[rev-vdW-DF2] SiHN(CH3)2 adsorbed on Mo(110): smallest bond length between Si of the adsorbate and Mo of the surface = 2.46 angstrom, smallest bond length between H of the adsorbate and Mo of the surface = 1.84 angstrom, length of the longest C-N bond within the adsorbed species = 1.46 angstrom, d(N–Si) in the adsorbate = 1.72 angstrom, d(Si–H) in the adsorbate = 1.70 angstrom